Calculated properties

orthorhombic TaMo7 [No. 71], (103) face; r2SCAN meta-GGA; surface energy σ 3.32 J m⁻²
Zr4NbTe4 [I4/m], (210) surface; r²SCAN+rVV10; surface energy σ 0.77 J m⁻²
Heusler Fe2MnSi, (100) face; r2SCAN meta-GGA; surface energy σ 2.23 J m⁻²
cubic MnNiRhIn [No. 216], (110) face; r2SCAN meta-GGA; surface energy σ 1.60 J m⁻²
cubic Mn2VGe [No. 225], (210) face; r2SCAN meta-GGA; surface energy σ 1.56 J m⁻²
monoclinic Co2Al9 [No. 14], (102) face, ISPIN = 1; r2SCAN meta-GGA; surface energy σ 1.54 J m⁻²
monoclinic C6F8 [No. 14], (100) face; r²SCAN+D4; surface energy σ 0.08 J m⁻²
Ti3NiO [Cmcm], (011) surface, no spin; r2SCAN meta-GGA; surface energy σ 2.28 J m⁻²
cubic Ti4As3 [No. 220], (411) face; DFT (PBEsol); surface energy σ 1.62 J m⁻²
tetragonal Ti4Co4Ge7 [No. 139], (101) face, ISPIN = 1; r2SCAN meta-GGA; surface energy σ 1.81 J m⁻²
NaCaP [P-62m], (10-11) surface; r2SCAN meta-GGA (remark: may be polar); surface energy σ 0.72 J m⁻²
tetragonal Ga4SnSb2Se [No. 121], (101) face; r²SCAN+rVV10; surface energy σ 0.72 J m⁻²